Compound & Symmetry & System & Functional & Remark & Result \\
\hline
α-quartz SiO2 & P3221 & B on Si's site next to interstitial Cu, charge +1, spin 1/2, about C1 symmetry & DD-PBE0 on HSE06 geometries & - & net unpaired spin on all boron atoms combined 0.00 electrons; net unpaired spin on all copper atoms combined 0.84 electrons; net unpaired spin on all oxygen atoms combined 0.16 electrons; net unpaired spin on all silicon atoms combined 0.00 electrons \\
surface reaction SiH₄(ads) + Cl(ads) → SiH₃(ads) + HCl(ads) on Si-terminated IrSi(011) (lattice parameters b < a < c) & - & - & r2SCAN+rVV10//rev-vdW-DF2 & not checked against measurements & energy change of the surface reaction, each species adsorbed on its own -0.25 eV \\